Simulation summary

Crystal  System  Functional  Remark  Result
reaction [Ge(HPO4)(OH)4]²⁻ + H3PO4 ⇌ [Ge(HPO4)(H2PO4)(OH)3(H2O)]²⁻ in aqueous solution  ligand, in any protonation state: phosphate  ωB97M-V/C-PCM//B3LYP-D4 with no outer waters  not checked against measurements, and ωB97M-V/SMD's mean absolute error on binding constants is 9.3 log units  log10 of the equilibrium constant at 25 °C 8.6
the aqueous equilibrium [WO(OH)3(H2O)2] + C2H5NO2 ⇌ [WO(C2H4NO2)(OH)2(H2O)] + 2 H2O  ligand, in any protonation state: glycinate  r2SCAN-D4/SMD//B3LYP-D4 with no outer waters  not checked against measurements, and ωB97M-V/SMD's mean absolute error on binding constants is 9.3 log units  log10 of the equilibrium constant at 25 °C 5.0
reaction [Hf(OH)6]²⁻ + C3H6O3 ⇌ [Hf(C3H4O3)(OH)4]²⁻ + 2 H2O in aqueous solution  ligand, in any protonation state: L-lactate  ωB97M-V/C-PCM//B3LYP-D4 with no outer waters  not checked against measurements, and ωB97M-V/SMD's mean absolute error on binding constants is 9.3 log units  log10 of the equilibrium constant at 25 °C 15.6
reaction [Ge(C2H3O2)(OH)5]²⁻ + C2H4O2 ⇌ [Ge(C2H3O2)2(OH)4]²⁻ + H2O in aqueous solution  ligand, in any protonation state: acetate  ωB97M-V/C-PCM//B3LYP-D4 with no outer waters  not checked against measurements, and ωB97M-V/SMD's mean absolute error on binding constants is 9.3 log units  log10 of the equilibrium constant at 25 °C 4.7
the aqueous equilibrium [Zr(OH)4(H2O)2] + C9H7NO ⇌ [Zr(C9H6NO)(OH)3(H2O)] + 2 H2O  ligand, in any protonation state: 8-hydroxyquinolinate  PBE0-D3(BJ)/SMD//B3LYP-D4 with no outer waters  not checked against measurements, and ωB97M-V/SMD's mean absolute error on binding constants is 9.3 log units  log10 of the equilibrium constant at 25 °C 8.0
the aqueous equilibrium [Hf(OH)4(H2O)2] + C7H6O2 ⇌ [Hf(C7H5O2)(OH)3(H2O)2] + H2O  ligand, in any protonation state: benzoate  ωB97M-V/SMD//B3LYP-D4 with 12 explicit outer waters  not checked against measurements, and ωB97M-V/SMD's mean absolute error on binding constants is 2.5 log units  log10 of the equilibrium constant at 25 °C 7.1; standard Gibbs energy of reaction at 25 °C -40.4 kJ/mol
reaction of [WO(OH)3(H2O)2] with C4H6O6 in water to give [WO(C4H4O6)(OH)(H2O)] and 3 H2O  ligand, in any protonation state: L-tartrate  ωB97M-V/C-PCM//B3LYP-D4 with no outer waters  not checked against measurements, and ωB97M-V/SMD's mean absolute error on binding constants is 9.3 log units  log10 of the equilibrium constant at 25 °C 2.7
[Hf(OH)4(H2O)2](aq) + C6H6O(aq) = [Hf(C6H5O)(OH)3(H2O)2](aq) + H2O  ligand, in any protonation state: phenolate  ωB97M-V/C-PCM//B3LYP-D4 with no outer waters  not checked against measurements, and ωB97M-V/SMD's mean absolute error on binding constants is 9.3 log units  log10 of the equilibrium constant at 25 °C 0.7
[NbO(C6H5O2)(OH)2(H2O)](aq) + C6H6O2(aq) = [Nb(C6H4O2)(C6H5O2)(OH)2(H2O)](aq) + H2O  ligand, in any protonation state: catecholate  ωB97M-V/C-PCM//B3LYP-D4 with no outer waters  not checked against measurements, and ωB97M-V/SMD's mean absolute error on binding constants is 9.3 log units  log10 of the equilibrium constant at 25 °C 2.3
the aqueous equilibrium [MoO2(C2O4)(OH)(H2O)]⁻ + C2H2O4 ⇌ [MoO2(C2H2O4)(C2O4)(OH)]⁻ + H2O  ligand, in any protonation state: oxalate  PBE0-D3(BJ)/SMD//B3LYP-D4 with no outer waters  not checked against measurements, and ωB97M-V/SMD's mean absolute error on binding constants is 9.3 log units  log10 of the equilibrium constant at 25 °C -1.6
[ReO3(OH)(H2O)](aq) + C6H6O2(aq) = [ReO3(C6H5O2)(H2O)](aq) + H2O  ligand, in any protonation state: catecholate  r2SCAN-D4/SMD//B3LYP-D4 with 12 explicit outer waters  not checked against measurements, and ωB97M-V/SMD's mean absolute error on binding constants is 2.5 log units; a species may have a lower form; a species often fell apart among outer waters  log10 of the equilibrium constant at 25 °C 2.5
[ReO3(OH)(H2O)](aq) + C2H5NO2(aq) = [ReO3(C2H4NO2)(H2O)](aq) + H2O  ligand, in any protonation state: glycinate  ωB97M-V/C-PCM//B3LYP-D4 with no outer waters  not checked against measurements, and ωB97M-V/SMD's mean absolute error on binding constants is 9.3 log units  log10 of the equilibrium constant at 25 °C 7.2
reaction of [Sn(C2O4)(OH)2(H2O)2] with C2H2O4 in water to give [Sn(C2O4)2(H2O)2] and 2 H2O  ligand, in any protonation state: oxalate  r2SCAN-D4/SMD//B3LYP-D4 with no outer waters  not checked against measurements, and ωB97M-V/SMD's mean absolute error on binding constants is 9.3 log units  log10 of the equilibrium constant at 25 °C 1.7
the aqueous equilibrium [TiO(H2O)5]²⁺ + C7H6O3 ⇌ [Ti(C7H5O3)(OH)(H2O)3]²⁺ + 2 H2O  ligand, in any protonation state: salicylate  ωB97M-V/SMD//B3LYP-D4 with no outer waters  not checked against measurements, and ωB97M-V/SMD's mean absolute error on binding constants is 9.3 log units  log10 of the equilibrium constant at 25 °C -0.9; standard Gibbs energy of reaction at 25 °C 4.9 kJ/mol